Computed values

We ran r2SCAN+SOC on a La atom occupying an Y lattice site (La_Y) in YCuSe2 (yttrium copper selenide) [P2_1/c] (substitution level 1/8) (remark: doubtful: it includes the strain energy of another functional's geometry) and found that its substitution energy is -0.4 eV. When Mo substituting for Co in Co3Si [P63/mmc] (1 in 18) is calculated with DFT-LDA (remark: doubtful: it includes the strain energy of another functional's geometry), the substitution energy is 0.7 eV.